Computed values

When CuFe2Ge2N5 (C2) is calculated with r²SCAN, the largest altermagnetic splitting is 0.21 eV, the mean altermagnetic splitting is 0.045 eV and the lead of the best altermagnetic order over the best other is 28.7 meV per magnetic atom. We ran r2SCAN+U on rhombohedral Ni5Te2O12 (R-3, No. 148) and found that its volume is 10.3 Å³ per atom.